First-principles data

Crystal, Space group, Case, Method, Remark, Result
Ag₇Cu, Fm3̄m, -, MACE-MPA-0 (machine-learned potential), -, shear modulus (Hill average) 27.86 GPa; Young's modulus (Hill average) 75.49 GPa; elastic constant C11 105.8 GPa; elastic constant C12 76.94 GPa; elastic constant C44 43.22 GPa; Poisson's ratio (Hill average) 0.355
Ru₅NbSi₄, P4/mmm, -, r2SCAN+SOC, -, density of states within about 0.2 eV of the Fermi level 0.356 states/eV per atom
Hg₂Zn₃S₄Te, Imm2, "(001) biaxial strain, ε = +1.6%", Stillinger-Weber (force field), -, volume 23.7 Å³/atom
Y6CdIn5, Cmmm, -, GGA-PBEsol, -, density of states within about 0.4 eV of the Fermi level 0.591 states/eV per atom
C₃₂H₂₂Br₂O₂, P1̄, -, HISS, doubtful, hole mass (harmonic mean over directions) 1.318 m_e
AuCoCaSi₂, I4̄m2, -, HSE, -, net moment 0.38 μB/atom
CaPbTeO6, P312, -, HSE, -, volume 14.0 Å³/atom
Ba2SrSn3O9, Cmmm, -, SevenNet-l3i5 (machine-learned potential), -, energy of formation -2.18 eV/atom
GaAl₃Hg₄Co₄Rh₄, P4̄3m, -, GGA-PBEsol, -, net moment 0.05 μB/atom
CoAuS₂, P2/c, -, r²SCAN, -, lowest optical phonon at the zone centre (negative if imaginary) 56.35 cm⁻¹
Al₂SrBaF₁₀, Imm2, -, PET-MAD-S 1.6+D3(BJ) (machine-learned potential), -, volume 14.7 Å³/atom
AlIn₄P₃As₂, Imm2, -, GGA-PBEsol, -, longitudinal speed of sound in a polycrystal 4.755 km/s; transverse speed of sound in a polycrystal 2.591 km/s; elastic Debye temperature 293.1 K
Ge4SSe2Te, R3m, -, LDA, doubtful: it relaxed to a cell whose proportions differ from the given one's by over 8%, energy of formation -0.22 eV/atom
C₁₄H₈Fe₂N₆O₄S₄, P1̄, external pressure of 6 GPa, LDA, -, largest spin moment on one atom 1.536 μB
NiPd₂CoSi₄, Pm, -, LAK, doubtful: it includes the strain energy of another functional's geometry, energy of formation -0.25 eV/atom
NiKSbBr₂Cl₄, C2, -, SCAN+rVV10, -, hole mass (harmonic mean over directions) 3.302 m_e; largest spin moment on one atom 1.614 μB